Formula	Space group	Case	Theory	Remark	Result
C2H6 adsorbate on the silicon-terminated (112) face of tetragonal-phase MoSi2	-	-	rev-vdW-DF2	this method missed its lab check	adsorption energy E_ads (negative = bound) -0.24 eV; formation energy relative to CH4(g) and H2(g) 0.48 eV
Si(100)-(2×1):Cl with one Cl per dimer atom	-	reaction Cl* + SiH3Cl → H* + SiH2Cl2, 1.18 nm² cell, gas at 10 Pa	transition-state theory on optB88-vdW//r2SCAN+rVV10	not checked against measurements	log10 of the desorption rate constant of the gaseous product in s⁻¹ at 250 °C 12.8
single Ti-for-Al substitution 4.9 Å under the mixed Al–Sc termination of Al3Sc(111)	-	-	r2SCAN+rVV10 on rescaled rev-vdW-DF2 geometries	the same calculation in rev-vdW-DF2 missed its lab check on pure metals	reaction energy ΔE for host + Ti(s) → Ti-substituted host + Al(s) 0.91 eV
amorphous Al2O3 with 7.2 OH/nm²	-	reaction O-H* + WCl5 → O-WCl4* + HCl at a full inhibitor layer of acetic acid (bound by AcOH + OH* → C2H3O2* + H2O; 5.4 per nm²), less one molecule per cell,, 1.11 nm² cell	HSE06-D3(BJ)//r2SCAN+rVV10	not checked against measurements; from a constrained structure, not a true saddle; one patch of a glass that a learned potential made; the reference layer relaxed to a lower form; the slab has a lower form	transition-state energy referenced to the reactants at infinite separation 1.39 eV; ΔE‡ (from the adsorbed state) 3.13 eV; transition-state energy difference between the inhibited and uninhibited surfaces (inhibited − uninhibited, each at its best site) 2.93 eV
one Au atom adsorbed on 4% biaxially tensile-strained free-standing pristine monolayer 1H-MoS2	-	-	HSE06+rVV10 on r2SCAN+rVV10 geometries	the same calculation in r2SCAN+rVV10 missed its lab check	maximum binding energy over all sites, relative to the free atom (positive = bound) 0.83 eV; saddle-point energy for permeation relative to the free atom 1.48 eV
YPtIn	#189	r2SCAN structure	r2SCAN + spin-orbit coupling	-	average Fermi velocity 4.47 ×10⁵ m/s
clean molybdenum (110) surface	-	reaction Ru(EtCp)2 → Ru(EtCp)* + EtCp* (Ru(EtCp)2 = bis(ethylcyclopentadienyl)ruthenium) at a full inhibitor layer of 3-hexyne (bound by hexyne → C6H9* + ½ H2; 3.3 per nm²), 1.54 nm² cell	r2SCAN+rVV10	not checked against measurements; from a constrained structure, not a true saddle; the inhibitors move aside, over an unknown barrier	transition-state energy referenced to the reactants at infinite separation 5.52 eV; ΔE‡ (from the adsorbed state) 6.34 eV; transition-state energy difference between the inhibited and uninhibited surfaces (inhibited − uninhibited, each at its best site) 8.01 eV
gaseous CBr2I⁺	-	singlet, cation of: dibromoiodomethyl radical	ωB97X-D3(BJ)	-	zero-point energy 0.175 eV